Calculated properties

Within transition-state theory on rev-vdW-DF2//r2SCAN+rVV10, the reaction O-H* + GaMe3 → O-GaMe2* + CH4 (GaMe3 = trimethylgallium) at a full inhibitor layer of aniline (bound by aniline + OH* → C6H6N* + H2O; 4.5 per nm²) on amorphous Al2O3 film surface with an areal OH density of 7.2/nm² (surface cell area 1.11 nm², p = 10 Pa) (remark: not checked against measurements; one patch of a glass that a learned potential made; the slab has a lower form; with estimated vibrations) is found to have an Arrhenius activation energy for reaction from the adsorbed state (250 °C) of 1.47 eV, a log10 of the forward rate constant from the adsorbed state (s⁻¹) at 250 °C of -5.6, a log10(k_rev/s⁻¹) at 250 °C of 2.7 and a log10 of the probability of reaction per gas-surface collision at 250 °C of -19.4.
the gas-phase ion-pair formation e⁻ + GaMeCl2 → GaCl2⁻ + CH3⁺ + e⁻ was studied in B2GP-PLYP-D3(BJ)//ωB97X-D3(BJ) (remark: not checked against measurements), where its thermodynamic threshold (T = 0 K) equals 9.92 eV.
An O atom (bonded to 1 In, 2 Ga and 1 Zn at 1.93 to 2.24 Å) in amorphous In-Ga-Zn-O (In:Ga:Zn = 1:3:2) (defect-free, melt-quenched sample 3) was studied in r2SCAN with semicore states (remark: such values missed their lab check; a learned potential made the glass; the sign means little, as η is near 1), where its electric quadrupole coupling constant C_Q of the O-17 nucleus equals -2.53 MHz.
Within DFT-HSE06, interstitial H near the interface of SiO2 on 4H-SiC(1-100) (5.6 Å into the amorphous SiO2 from interface 2, bonded to 1 O at charge +1, bonded to 1 Si at charge -1) (remark: one site in one model; shallow levels aren't counted) is found to have a stable charge state q at EF = EV (4H-SiC) of 1 e and a defect charge state with the Fermi level at the conduction band edge of 4H-SiC of -1 e.
(cyclopentadienyl)tris(dimethylamido)hafnium adsorbed on a full inhibitor layer of butylamine (bound by BuNH2 → C4H10N* + ½ H2; 6.1 per nm²) on clean W(110) (lateral cell area: 1.48 nm²) was studied in r2SCAN+rVV10 (remark: not checked against measurements), where its molecular adsorption energy (negative if bound) equals -0.62 eV.
Within transition-state theory on r2SCAN+rVV10, Ge2H6 adsorbed on Si0.5Ge0.5(100)-(2×1), with one H on each dimer atom (1.22 nm² cell) (remark: not checked against measurements; one random arrangement of the alloy) is found to have a log10 of the rate coefficient for molecular desorption in s⁻¹ at 150 °C of 12.7.
Within harmonic transition-state theory on RPBE//rev-vdW-DF2, the bond scission of adsorbed C2H6 that gives C2H5* and H* on ruthenium (10-15) (remark: the reactant is unbound in this method, so this means little) is found to have a log10(kf/s⁻¹) at 200 °C of 6.6, a log10(kf/s⁻¹) at 300 °C of 7.6 and a log10(kf/s⁻¹) at 400 °C of 8.3.
Ge incorporated on the Si sublattice complexed with Al incorporated on the Si sublattice in quartz (O2Si) (space group P3221, No. 154) (charge 0, spin 1/2, about C1 symmetry, nucleus: Al with 4 O at 1.69 to 1.84 Å, part of the defect, 1.84 Å from the atom with the most spin) was studied in DFT-HSE06 (remark: HSE06, which gave the structure, may spread the hole too far; the isotropic part lacks core polarization), where its aluminum-27 A-tensor principal value closest to zero equals -22.7 MHz, its aluminum-27 A-tensor principal value ranked second by magnitude equals -24.8 MHz and its largest-magnitude principal component of A(²⁷Al) equals -25.3 MHz.
Within rev-vdW-DF2, an AbBcA BaCcB-stacked α-In2Se3 bilayer with the fourfold-coordinated sides facing outward (anions in capital letters, lowest plane first, gate-doped equally from both sides, carrier distribution at 300 K, atoms not allowed to move, steps give the vacuum over the slab relative to that under it, both extrapolated to the plane equidistant from the topmost and bottommost atoms) (remark: the same calculation in r2SCAN+rVV10 missed its lab check) is found to have an out-of-plane potential step at hole sheet concentration ps = 3×10¹³ cm⁻² of 20.7 mV, an out-of-plane potential step at hole sheet concentration ps = 1×10¹³ cm⁻² of 26.8 mV, an out-of-plane potential step at hole sheet concentration ps = 0.3×10¹³ cm⁻² of 30.2 mV, a potential step at charge neutrality of 32.0 mV, an out-of-plane potential step at electron sheet concentration ns = 0.3×10¹³ cm⁻² of 30.9 mV and an out-of-plane potential step at electron sheet concentration ns = 1×10¹³ cm⁻² of 27.8 mV.
Within PBE0-D3(BJ) on r2SCAN+rVV10 geometries, one NH3 molecule in organosilicate glass (SiCOH) with CH2 as a quarter of its bridges (modelled as Si32C16O48H32) (at one cell's bottleneck, centred 1.92 Å from the nearest atom of the undisturbed glass, closest contact H to H 1.93 Å) (remark: not checked against measurements; the glass is a bond-switching model; a lower path may be missing; the top is approximate, as no saddle converged) is found to have an overall permeation barrier along the optimal minimum-energy path (MEP) through the glass, referenced to the isolated gas species of 0.59 eV and a diffusion activation energy ED (maximum along the most favourable pathway through the glass, measured from the most stable site) of 1.09 eV.
Ru substituting for Ni at the Σ5 (310)[001] symmetric tilt grain boundary in CsCl-type NiAl (3.86 solute atoms per nm²) was studied in LAK + Landauer transport (remark: the same calculation in r2SCAN missed its lab check on pure metals' clean boundaries; may not be converged), where its RA_doped − RA_clean equals 0.069 fΩ m², its AR equals 0.664 fΩ m², its mean reflection coefficient for electrons equals 39.8 % and its Landauer conductance per unit cross-sectional area equals 0.6002 ×10¹⁵ S/m².
Within PBEsol ΔSCF on r2SCAN+rVV10 geometries, a C atom (in C5H5Mg; bonded to H, 2 C and Mg; one of 5 alike) of the adsorbed product of the step Si-H* + MgCp2 → Si-Mg(C5H5)* + CpH on 2×1-reconstructed Si(100) slab with both atoms of every dimer singly H-terminated (adsorbed at an areal density of 0.85/nm²) (remark: not checked against measurements; the product may have lower forms) is found to have a C 1s binding energy shift relative to C bonded to H, 2 C and Mg in gas-phase MgCp2 of -0.52 eV.
the rupture of the In–O linkage in [In(OH)3-OSi(OH)3]⁻, a cluster model of indium silicate, on reaction with HF2⁻ under aqueous conditions (3 additional explicit water molecules, 1 M etchant, pathway in which the metal first binds the incoming group) was studied in ωB97M-V/SMD//B3LYP-D4 (remark: this method missed its lab check; continuum solvation is poor at so high a charge; the metal has fewer neighbors than in many solids, so may react far more easily than its film; the metal may hold too few waters; ωB97M-V's barriers on metals are below measured ones; forms with a further bridge, which can be much lower, were left out), where its ΔG‡ at 25 °C (maximum rise in G from the reactants or any prior minimum) equals 26.5 kJ mol⁻¹ and its lg(k/s⁻¹) per bond from Eyring theory at 25 °C and c(etchant) = 1 mol/L equals 8.1.
ZrO2 (polar orthorhombic Pca2₁) doped with Sc on 6.25% of the cation sublattice and charge-balanced by vacancies on 1.56% of O sites (uniform switching with polar-spacer interchange, (111) film, ε_biax = +2%, one quasirandom Zr30Sc2O63 cell) was studied in DFT (LDA) (remark: not checked against measurements), where its polarisation switching barrier equals 17.2 meV per formula unit, its total energy change on polarization reversal with the dopant configuration frozen equals 7.5 meV per formula unit and its ferroelectric polarization Ps along c, half of the total reversal 2P_s equals 45.6 μC/cm².
Within DFT-HSE06, F incorporated on the C sublattice in 3C-CSi (3C polytype, charge +2, spin 1/2, about C3v symmetry, nucleus: C with 4 Si at 1.87 to 1.89 Å, 4.53 Å from the atom with the most spin, mean of 6 alike) (remark: probably depends on the cell's size) is found to have a principal ¹³C hyperfine coupling constant of smallest magnitude of 15.0 MHz, a ¹³C hyperfine principal value A2 (intermediate in magnitude) of 15.0 MHz, a principal ¹³C hyperfine coupling constant of largest magnitude of 15.5 MHz and a core spin-polarisation contribution to the ¹³C Fermi contact term of 0.28 MHz.
gas-phase HOCO elimination from CF3COOH⁻ yielding CF3⁻ (parent molecule: trifluoroacetic acid) was studied in ωB97M-V//ωB97X-D3(BJ) (remark: not checked against measurements; the ion is at best metastable), where its dissociation energy D_0 equals 2.06 eV.